| compound | system | functional | remark | total energy minus that of the polar form [meV per 8-atom cell] |
|---|---|---|---|---|
| single layer of NbOI$_2$-type NbOI$_2$ | nonpolar phase at the polar phase's lattice constants, under +4% biaxial strain | r2SCAN+rVV10 | not checked against measurements | 338.51 |